{"formula": "initially bare (110)-oriented rutile SnO2 after replacement of 2.3 × 10¹⁴ O atoms/cm² with 2 Br per atom removed", "case": "reaction O(surface) + Br2(g) → 2 Br(surface) + 1/2 O2(g), surface unit cell of 1.29 nm²", "xc": "RPBE//r²SCAN+rVV10", "remark": "not checked against measurements; sensitive to the slab's thickness", "mean reaction energy (from zero up to this coverage) [eV]": 0.00}
{"formula": "Ag(111) surface carrying 20.8 adsorbed fluorine atoms per nm², with no termination before adsorption", "case": "reaction HF(g) → F(surface) + 1/2 H2(g), surface unit cell of 0.86 nm²", "xc": "rev-vdW-DF2//r²SCAN+rVV10", "remark": "r2SCAN+rVV10 missed its lab check; a rebuilt layer, which a real surface needn't reach", "mean reaction energy (from zero up to this coverage) [eV]": 0.48}
{"formula": "initially bare MgO(100), after replacing 8.5 O per nm² by S", "case": "reaction O(surface) + 1/2 S2(g) → S(surface) + 1/2 O2(g), 1.41 nm² cell", "xc": "HSE06//r²SCAN+rVV10", "remark": "not checked against measurements; a rebuilt layer, which a real surface needn't reach", "mean reaction energy (from zero up to this coverage) [eV]": 2.34}
{"formula": "α-quartz SiO2(10-10) with 7.6 vicinal silanols per nm², after replacing 7.6 OH per nm² by F", "case": "reaction OH(surface) + 1/2 F2(g) → F(surface) + 1/2 O2(g) + 1/2 H2(g), surface unit cell of 1.31 nm²", "xc": "HSE06//r²SCAN+rVV10", "remark": "not checked against measurements", "mean reaction energy (from zero up to this coverage) [eV]": -0.52}
{"formula": "Ru(10-10) surface carrying 17.4 adsorbed bromine atoms per nm², with no termination before adsorption", "case": "reaction HBr(g) → Br(surface) + 1/2 H2(g), surface unit cell of 0.92 nm²", "xc": "rev-vdW-DF2//r²SCAN+rVV10", "remark": "r2SCAN+rVV10 missed its lab check; a lower structure may exist; a rebuilt layer, which a real surface needn't reach; its electronic state is in doubt; r2SCAN+rVV10's magnetism here may be an artefact", "mean reaction energy (from zero up to this coverage) [eV]": -0.72}
{"formula": "rearranged form of hydroxylated tetragonal SrTiO3(001), SrO-ended, with OH that bridge two Sr and lattice OH, after replacing 0.8 OH per nm² by Br", "case": "reaction OH(surface) + 1/2 Br2(g) → Br(surface) + 1/2 O2(g) + 1/2 H2(g), 1.21 nm² cell", "xc": "r²SCAN+rVV10", "remark": "not checked against measurements", "mean reaction energy (from zero up to this coverage) [eV]": 0.69}
{"formula": "initially bare Si0.5Ge0.5(100), with buckled dimers (p(2×2)), after adsorbing 6.5 Cl per nm²", "case": "reaction Cl(g) → Cl(surface), 1.23 nm² cell", "xc": "HSE06//r²SCAN+rVV10", "remark": "r2SCAN+rVV10 missed its lab check on metals; one random arrangement of the alloy", "mean reaction energy (from zero up to this coverage) [eV]": -3.64}
{"formula": "CoSi2(111) with Si–Co–Si trilayer termination and 8.2 S atoms nm⁻² adsorbed on the initially clean surface", "case": "reaction H2S(g) → S(surface) + H2(g), surface unit cell of 1.10 nm²", "xc": "r²SCAN+rVV10", "remark": "not checked against measurements; a rebuilt layer, which a real surface needn't reach", "mean reaction energy (from zero up to this coverage) [eV]": -1.31}
{"formula": "initially bare α-Al2O3(0001), after replacing 2.9 O per nm² by S", "case": "reaction O(surface) + H2S(g) → S(surface) + H2O(g), surface unit cell of 1.37 nm²", "xc": "RPA@PBEsol//r²SCAN+rVV10", "remark": "not checked against measurements; a rebuilt layer, which a real surface needn't reach", "mean reaction energy (from zero up to this coverage) [eV]": 0.75}
{"formula": "H-terminated 2×1 diamond(100) surface (one H per dimer atom) carrying 4.0 adsorbed HF per nm²", "case": "reaction HF(g) → HF(surface, split or whole), surface unit cell of 1.01 nm²", "xc": "HSE06//r²SCAN+rVV10", "remark": "r2SCAN+rVV10 missed its lab check on metals; a rebuilt layer, which a real surface needn't reach", "mean reaction energy (from zero up to this coverage) [eV]": 0.09, "mean reaction energy (from 3.0 per nm² up to this coverage) [eV]": -0.34}